According to DFT (r2SCAN), Si substituting for Ga in MnGaGe (P4/nmm) (1 in 8) has a N(E) within ~0.4 eV of E_F of 0.455 states/eV per atom, a spin polarization P close to the Fermi level of -19.80 %, a net spin magnetisation per cell of 24.51 μ_B and a highest spin moment of any atom of 3.339 μ_B.